Task: estimate the r2SCAN result for trigonal AlSrNaF6 in P312, #149.
Answer: formation energy -3.82 eV per atom

Task: estimate the MS1 result for CuAgGaBO4 in I-4.
Answer: formation energy -1.33 eV per atom